Mo3Ni2 [C2/m] was studied in hybrid DFT (HSE06), where its ΔH_f equals 0.09 eV per atom.

Within DFT (r2SCAN), monoclinic SnSi2 [#12] is found to have a ΔH_f of 0.10 eV per atom.